1. LiNp2MoO8 [Cmmm]: r2SCAN meta-GGA separation of the two highest valence bands in the VBM spin channel 0.00 eV
2. LaMoO4 [C2/c]: r2SCAN+U separation of the two highest valence bands in the VBM spin channel 0.02 eV
3. Bi5CoFe4O15 [P1]: r2SCAN+U separation of the two highest valence bands in the VBM spin channel 0.00 eV
4. MnAl6Si4O19 [P21/m]: r2SCAN+U separation of the two highest valence bands in the VBM spin channel 0.00 eV